Simulation summary

Calculations on a trigonal dimolybdenum carbide(101̄0) slab (P3̄1m, trigonal) (9.0 Å film) with hybrid DFT (HSE06) (remark: doubtful: it includes the strain energy of another functional's geometry) yield a surface energy σ of 3.35 J/m2.